According to DFT-PBEsol, LaPdSb2 (lanthanum palladium antimonide) [#129] has a lattice constant a of 4.472 Å, a lattice constant c of 9.928 Å, a density of 8.176 g/cm³, a mean distance to the nearest neighbour of 2.959 Å and a shortest distance between two atoms of 2.683 Å. At the DFT-r2SCAN level, Cl incorporated on the O sublattice (Cl(O)) (site 2 of 8) in AlGa3O8Si [#8] (1 in 16) shows a lattice constant a of 12.52 Å, a lattice constant b of 2.942 Å, a lattice constant c of 9.221 Å, a mean distance from the doped site to its 3 nearest neighbours of 2.299 Å and a change in volume per atom of 7.798 %.